Computed values

crystal; space group; system; theory; remark; IP [eV]
CaMgO2; -; (010) film, about 9 Å thick, with Zn for the outermost Mg; HSE06; -; 5.00
ordered W0.2Mo0.8S2; Cm; isolated sheet, 1-layer; r2SCAN; -; 6.09
ordered In0.5Ga0.5Te; -; isolated sheet; HSE03; doubtful; 5.76
Cu2CdIn2Se5 (010); Cm; slab thickness = 4.1 Å; HSE12; -; 5.74